DFT results

Crystal  Space group  System  Theory  Remark  Result
Si2ON2  Cmc21  Re on Si's site  G0W0@r2SCAN + r2SCAN relaxation energies  spin-orbit coupling matters here, and is left out; less sure for a partly filled d or f shell; the host's gap may be too narrow; not converged with the cell's size; not checked against measurements  (0/−2) defect level above the top of the valence band 5.14 eV
ScAl7N8  Cm  Ru on Sc's site, an ordered alloy  r2SCAN with HSE06 band edges  less sure for a partly filled d or f shell; the host's gap may be too narrow  (+2/+1) defect level above the top of the valence band 1.35 eV; (+2/+1) defect level below the bottom of the conduction band 3.99 eV; (+1/0) defect level above the top of the valence band 3.22 eV; (+1/0) defect level below the bottom of the conduction band 2.12 eV; (0/−1) defect level above the top of the valence band 3.88 eV; (0/−1) defect level below the bottom of the conduction band 1.46 eV
monoclinic hafnium dioxide  -  As at the O position, most stable configuration of each charge state  HSE06  not checked against measurements  (+1/−1) defect level above the top of the valence band 3.56 eV; pressure coefficient of the (+1/-1) transition level relative to the valence band maximum -5 meV/GPa; linear pressure coefficient of E_CBM − ε(+1/-1) 6 meV/GPa
cubic strontium titanium oxide  Pm-3m, no. 221  Ta at the Ti position  DD-RSH-CAM + a hydrogenic model with r2SCAN's band mass  spin-orbit coupling matters here, and is left out; less sure for a partly filled d or f shell; this method missed its lab check  (+1/0) defect level above the top of the valence band 4.27 eV; (+1/0) defect level below the bottom of the conduction band 0.00 eV
β-trisilicon tetranitride  -  Si antisite on the N site, N site, CN = 3 (Si), d_avg = 1.73 Å, M = 1 μB (q = 0), 0 μB (q = -1), metastable at q = -1  HSE06  one charge is never the lowest (negative U)  (0/−1) defect level above the top of the valence band 4.15 eV; (0/−1) defect level below the bottom of the conduction band 1.62 eV
free-standing puckered SnSe ML with Cl at one Se site  -  -  rev-vdW-DF2  a shallow level, mostly set by the cell's size; depends on the cell's size; one charge is never the lowest in HSE06 (negative U); such values missed their lab check  (+1/0) defect level above the top of the valence band 0.82 eV; (+1/0) defect level below the bottom of the conduction band 0.19 eV; absolute (+1/0) transition level (vacuum level = 0) -3.71 eV
BN (boron nitride)  F-43m, no. 216  Cl in an interstitial position  G0W0@r2SCAN + r2SCAN relaxation energies  a lower state may be missing; not converged with the cell's size; the host's gap may be too narrow; not checked against measurements  (0/−1) defect level above the top of the valence band 4.83 eV
in-plane Se divacancy in free-standing monolayer InSe  -  -  r2SCAN+rVV10 with spin–orbit coupling  such values missed their lab check  (+2/+1) defect level above the top of the valence band -0.20 eV; (+2/+1) defect level below the bottom of the conduction band 2.25 eV; absolute (+2/+1) transition level (vacuum level = 0) -6.44 eV; (+1/0) defect level above the top of the valence band 0.28 eV; (+1/0) defect level below the bottom of the conduction band 1.77 eV; absolute (+1/0) transition level (vacuum level = 0) -5.96 eV